{"compound": "Mg2YPO6", "space_group": "R3", "method": "SevenNet-l3i5 (machine-learned potential)", "softest optical mode frequency at q = 0 (negative if unstable) [cm⁻¹]": 162.5}
{"compound": "A-type dieuropium trioxide", "space_group": "No. 164", "method": "r2SCAN", "maximum local spin moment [μ_B]": 5.904}
{"compound": "Mn₂HfTeO₈", "space_group": "No. 65", "system": "NM calculation", "method": "HSE06", "remark": "doubtful: it includes the strain energy of another functional's geometry", "energy difference ΔE with respect to the ferromagnetically initialised state [meV per Mn atom]": 2237}
{"compound": "Zn2Cd3Hg3Se2Te6", "space_group": "P1", "method": "HSE06", "calculated E_gap [eV]": 0.84}
{"compound": "silicon(IV) bromide", "space_group": "No. 217", "system": "under 2 GPa", "method": "r2SCAN", "hole effective mass m_h* harmonically averaged over directions [mₑ]": 1.163}
{"compound": "NaPdAu3C6N6", "space_group": "P312", "system": "at 16 GPa", "method": "r2SCAN", "mean atomic volume [A^3/atom]": 12.7}
{"compound": "VWSi2C4", "space_group": "P3m1", "method": "PET-OMAD-S (machine-learned potential)", "formation energy from the elements [eV/atom]": 0.09}
{"compound": "Ir₅Ga₃", "space_group": "No. 65", "method": "BLYP", "remark": "doubtful: it includes the strain energy of another functional's geometry", "formation energy from the elements [eV/atom]": -0.08}
{"compound": "Ga₅Sb₂AsSe₃", "space_group": "No. 25", "method": "PET-OMAD-S (machine-learned potential)", "mean atomic volume [A^3/atom]": 26.5}
{"compound": "Cu3Au-type Ni₃In", "method": "LDA", "mean atomic volume [A^3/atom]": 12.2}
{"compound": "C₁₂H₁₂CrO₆", "space_group": "No. 146", "system": "under 1.5 GPa", "method": "optB86b-vdW", "remark": "doubtful: the result may have an error that comes from the set-up or the analysis", "electron effective mass [mₑ]": 4.29}
{"compound": "Ca₂CrVO₆", "space_group": "No. 12", "system": "at the lattice parameters of Ca₂CrTaO₆", "method": "PBEsol", "maximum local spin moment [μ_B]": 2.312}
{"compound": "TaNb₁₁", "space_group": "No. 71", "method": "r2SCAN", "mean atomic volume [A^3/atom]": 18.0}
{"compound": "Ti3Co3Cu4", "space_group": "P3m1", "method": "EAM (force field)", "remark": "doubtful: it relaxed to a cell whose proportions differ from the given one's by over 8%", "Hill-averaged shear modulus G_H [GPa]": 34.04, "VRH Young's modulus [GPa]": 91.92, "C11 [GPa]": 143.0, "C12 [GPa]": 97.05, "C13 [GPa]": 61.24, "C33 [GPa]": 195.9}
{"compound": "FeNi2Sb", "space_group": "Fm-3m", "method": "LDA (VWN)", "remark": "not the ground state", "electronic DOS in a window of about ±0.2 eV centered on the Fermi energy [states/eV per atom]": 1.260, "Fermi-surface average of v_F [10⁵ m/s]": 2.357, "spin polarisation in the vicinity of the Fermi level [%]": -63.44, "maximum local spin moment [μ_B]": 2.643}
{"compound": "TiSiC₂", "space_group": "No. 186", "system": "at the lattice parameters of HfSiC₂", "method": "PBEsol", "avg. NN distance r_NN [Å]": 2.003, "mean distance between the titanium site and the 4 closest atoms [Å]": 2.082}